1. Ti3S2Se4 (space group P-3m1): rVV10 density of states N(E) averaged over approximately EF ± 0.2 eV 0.322 states/eV per atom, isotropic shear modulus μ (Hill approximation) 24.34 GPa, Hill-averaged Young's modulus 60.73 GPa, C11 113.4 GPa, C12 27.26 GPa, C13 17.28 GPa
2. cubic Pt2YMg (space group Fm-3m, No. 225): r²SCAN density of states N(E) averaged over approximately EF ± 0.2 eV 0.459 states/eV per atom, mean Fermi speed 8.004 10⁵ m/s, Drude ħω_p (rms average over x, y and z) 7.034 eV, mean ρ0 × λ over crystal directions 8.933 10⁻¹⁶ Ω m²
3. tetragonal IrO2 (iridium dioxide) (space group P4_2/mnm, No. 136), -3.6% (110) biaxial strain, out-of-plane dimension fixed: HSE06 density of states N(E) averaged over approximately EF ± 0.2 eV 0.338 states/eV per atom
4. orthorhombic LaScSi2 (space group Amm2, No. 38): BLYP density of states N(E) averaged over approximately EF ± 0.2 eV 0.862 states/eV per atom, mean Fermi speed 2.440 10⁵ m/s
5. Ca3Mg3In2 (space group P-62m): HSE06 (remark: doubtful) density of states N(E) averaged over approximately EF ± 0.2 eV 0.562 states/eV per atom
6. rhombohedral In2Ga3AsBi4 (space group R3m, No. 160), lattice parameters set to In2Al3AsBi4 values: PBEsol density of states N(E) averaged over approximately EF ± 0.2 eV 0.173 states/eV per atom
7. Cu5AuIn2 (space group I4/mmm): optB88-vdW density of states N(E) averaged over approximately EF ± 0.2 eV 0.283 states/eV per atom
8. A15 Cr3Ge, ε_biax = -4.5% in the (111) plane: PBEsol density of states N(E) averaged over approximately EF ± 0.2 eV 0.715 states/eV per atom, elastic strain energy 76.89 meV atom⁻¹, average in-plane stress (tensile positive) -25.13 GPa
9. tetragonal Sn2Ag2Ba (space group I4/mmm, No. 139), ε_biax = -1.5% in the (100) plane: optB88-vdW density of states N(E) averaged over approximately EF ± 0.2 eV 0.383 states/eV per atom, elastic strain energy 3.715 meV atom⁻¹, average in-plane stress (tensile positive) -1.445 GPa
10. monoclinic Ga2InSe2 (space group Cm, No. 8), lattice parameters set to InGa2Te2 values: PBEsol density of states N(E) averaged over approximately EF ± 0.2 eV 0.308 states/eV per atom
11. orthorhombic Cu2Ca (space group Imma, No. 74): SG4 density of states N(E) averaged over approximately EF ± 0.2 eV 0.384 states/eV per atom
12. epsilon-SnAg3 (space group Pmmn, No. 59), ε_biax = +2% in the (001) plane: WC density of states N(E) averaged over approximately EF ± 0.2 eV 0.250 states/eV per atom
13. tetragonal Ru2MnHf (space group P4/mmm, No. 123), lattice parameters set to NbMnRu2 values: HSE06 density of states N(E) averaged over approximately EF ± 0.2 eV 0.370 states/eV per atom, spin polarization near the Fermi level 38.94 %, maximum site-projected spin moment 4.068 μB
14. Hf3AuAl3Si2 (space group P-62m): HSE06 density of states N(E) averaged over approximately EF ± 0.2 eV 0.395 states/eV per atom
15. cubic Ir7V (space group Fm-3m, No. 225): HSEsol density of states N(E) averaged over approximately EF ± 0.2 eV 0.611 states/eV per atom, isotropic shear modulus μ (Hill approximation) 282.8 GPa, Hill-averaged Young's modulus 688.5 GPa, C11 690.2 GPa, C12 263.8 GPa, C44 341.6 GPa
16. cubic perovskite NbBaO3 (space group Pm-3m, No. 221): PBEsol+SOC density of states N(E) averaged over approximately EF ± 0.2 eV 0.242 states/eV per atom
17. orthorhombic VTi3Zr2O2 (space group Imm2, No. 44): MGGAC density of states N(E) averaged over approximately EF ± 0.2 eV 0.571 states/eV per atom
18. rhombohedral Ca3Ba2Ge (space group R-3m, No. 166): PBEsol (remark: doubtful: the average over energy may be far from the value at the Fermi level itself, and can even change the other way) density of states N(E) averaged over approximately EF ± 0.2 eV 1.018 states/eV per atom
19. tetragonal Ni3Fe (space group I4/mmm, No. 139): PBEsol density of states N(E) averaged over approximately EF ± 0.2 eV 0.998 states/eV per atom, mean Fermi speed 2.406 10⁵ m/s, spin polarization near the Fermi level -66.01 %, maximum site-projected spin moment 2.783 μB; vs expt.: Fe0.25Ni0.75 (Pm-3m): ordered moment = 3.1 μB (single crystal, for Fe, 300 K, atomically ordered, neutron scattering)
20. tetragonal TiLaMg6 (space group P4/mmm, No. 123): HSE06 (remark: not the ground state) density of states N(E) averaged over approximately EF ± 0.2 eV 0.373 states/eV per atom, spin polarization near the Fermi level 4.18 %, maximum site-projected spin moment 1.621 μB
21. cubic AlWTi2 (space group Fm-3m, No. 225): r2SCAN-L density of states N(E) averaged over approximately EF ± 0.2 eV 0.685 states/eV per atom, mean Fermi speed 3.153 10⁵ m/s
22. B2 ZrCo (space group Pm-3m): r²SCAN (remark: not the ground state) density of states N(E) averaged over approximately EF ± 0.2 eV 0.540 states/eV per atom, mean Fermi speed 5.314 10⁵ m/s, spin polarization near the Fermi level 57.37 %, maximum site-projected spin moment 1.479 μB
23. BaGa3Al4 (space group P4/mmm): HSE12 density of states N(E) averaged over approximately EF ± 0.2 eV 0.182 states/eV per atom
24. tetragonal LaMg3Ca2 (space group P4/mmm, No. 123): r2SCAN+rVV10 density of states N(E) averaged over approximately EF ± 0.2 eV 0.936 states/eV per atom
25. Zr4CdGa (space group I422), -1% uniaxial strain along [110]: HSE06 density of states N(E) averaged over approximately EF ± 0.2 eV 0.700 states/eV per atom, elastic strain energy 0.952 meV atom⁻¹, tension-positive uniaxial stress -1.267 GPa
26. tetragonal Cu3Ge (copper germanide) (space group I4/mmm, No. 139): r2SCAN+SOC density of states N(E) averaged over approximately EF ± 0.2 eV 0.244 states/eV per atom, mean Fermi speed 8.930 10⁵ m/s
27. tetragonal InCuPt2 (space group I4/mmm, No. 139): HSE06 density of states N(E) averaged over approximately EF ± 0.2 eV 0.222 states/eV per atom, mean Fermi speed 11.91 10⁵ m/s
28. rhombohedral Bi2Zr3 (space group R-3m, No. 166), lattice parameters set to Ti3Bi2 values: PBEsol density of states N(E) averaged over approximately EF ± 0.2 eV 0.490 states/eV per atom
29. tetragonal AuPtSr2 (space group P4/mmm, No. 123): SCAN density of states N(E) averaged over approximately EF ± 0.2 eV 0.463 states/eV per atom, mean Fermi speed 6.252 10⁵ m/s
30. hexagonal hafnium diboride, ε_biax = +1.5% in the (10-10) plane: HSE06 density of states N(E) averaged over approximately EF ± 0.2 eV 0.089 states/eV per atom, elastic strain energy 8.723 meV atom⁻¹, average in-plane stress (tensile positive) 9.173 GPa
31. orthorhombic WAlB (tungsten aluminum boride) (space group Cmcm, No. 63): PBEsol density of states N(E) averaged over approximately EF ± 0.2 eV 0.213 states/eV per atom, Drude ħω_p (rms average over x, y and z) 3.525 eV, mean ρ0 × λ over crystal directions 21.75 10⁻¹⁶ Ω m²
32. orthorhombic PdPtTi2 (space group Cmmm, No. 65): optB88-vdW density of states N(E) averaged over approximately EF ± 0.2 eV 1.165 states/eV per atom, mean Fermi speed 3.632 10⁵ m/s